Calculated properties

Task: estimate the PBEsol result for SrNi2In2 in C2/m.
Answer: lattice constant a 10.58 Å, lattice constant b 4.077 Å, lattice constant c 4.970 Å, density 6.958 g/cm³, mean distance to the nearest neighbour 2.612 Å and β of the conventional cell 104.6 °

Task: estimate the SCAN result for Ba$_{3}$BiO in Pm$\bar{3}$m (biaxially strained by -1% in the (111) plane).
Answer: density of states within about 0.2 eV of the Fermi level 0.510 states/eV per atom